Calculated properties

At the r2SCAN level, MnAl (Pmma) shows a states at the Fermi level per eV per atom of its element (Mn 3d) of 0.53 and a states at the Fermi level per eV per atom of its element (Al 3p) of 0.18.
At the r2SCAN level, EuBiO2F (P21/m, #11) shows a net moment of 1.33 μB per atom.